1. Cu5Pt6Sb, film, in (001) orientation,, approximately 12 Å thick, indexed in the ordered unit cell, with Au on the outermost Cu sites: vdW-DF-C09 work function 5.56 eV
2. B2Fe4Nb (100) surface (Cmmm), 8.4 Å slab: HSE12s (remark: doubtful) work function 4.37 eV
3. BCrW (100) surface (Immm), 9.1 Å slab: DFT-PBEsol work function 4.60 eV
4. ErZn, film, in (110) orientation,, roughly 7 Å in thickness, outermost Er sites occupied by Y: DFT-PBEsol work function 3.67 eV
5. LaSc5Zn4 (P4/mmm), (110) surface, 9.4 Å film: DFT-PBEsol work function 3.62 eV
6. Co2Ni2Pt, film, in (10-11) orientation,, approximately 9 Å thick, indexed in the ordered unit cell, with Mn on the outermost Co sites: DFT-r2SCAN work function 4.48 eV
7. CoHf5Ru4 (101) surface (P4/mmm), 9.4 Å slab: r2SCAN+rVV10 work function 3.71 eV
8. MgPtIn (F-43m), (110) surface, 8.9 Å film: r2SCAN+SOC work function 4.07 eV
9. Nb, film, in (111) orientation,, roughly 11 Å in thickness, outermost Nb sites occupied by Ti: DFT-r2SCAN work function 3.79 eV
10. Au3BiInSb (001) surface (P2_1/m), 8.8 Å slab: DFT-PBEsol work function 4.40 eV
11. As2HfNi, film, in (100) orientation,, approximately 10 Å thick, indexed in the ordered unit cell, with Bi on the outermost As sites: DFT-PBEsol work function 3.93 eV
12. Hf3Se10Zr2, neutral selenium vacancy (site 3 of 5) in a sheet, 30-site supercell: DFT-PBEsol work function 4.84 eV
13. Y2CoZn (P4/mmm), (110) surface, 9.6 Å film: DFT-PBEsol work function 3.36 eV
14. NOY2 (11-20) surface (R-3m), 10.2 Å slab: HISS work function 3.11 eV
15. AlCoCuIr, film, in (110) orientation,, roughly 8 Å in thickness, outermost Al sites occupied by Ru: DFT-HSE06 (remark: doubtful) work function 4.92 eV
16. C4Hf2MoNb (11-20) surface (R3m), 8.0 Å slab: r2SCAN+D3(BJ)+SOC work function 3.66 eV
17. B2Hf2In (110) surface (Cmmm), 9.1 Å slab: r2SCAN+SOC work function 3.68 eV
18. IrPtSc2 (110) surface (P4/mmm), 4.5 Å slab: DFT-r2SCAN work function 3.68 eV
19. TaTe5 (Cmcm), sheet, 1 layer: optB88-vdW work function 4.25 eV
20. AlB2-type B2Y (10-11) surface (P6/mmm), 15.9 Å slab: SG4 work function 3.10 eV
21. Bi4GeSnTe8, substitutional zirconium impurity at the bismuth site (site 2 of 2) in a sheet, substituted fraction x = 1/8: DFT-PBEsol (remark: doubtful) work function 4.16 eV
22. Mo3V4 (0001) surface (R-3m), 12.4 Å slab: DFT-r2SCAN work function 3.88 eV
23. AuBaSc (100) surface (P4/nmm), 9.6 Å slab: BEEF-vdW work function 2.75 eV
24. Hf2MoN2Ti (010) surface (Amm2), 11.2 Å slab: r2SCAN+D3(BJ)-ATM+SOC work function 3.80 eV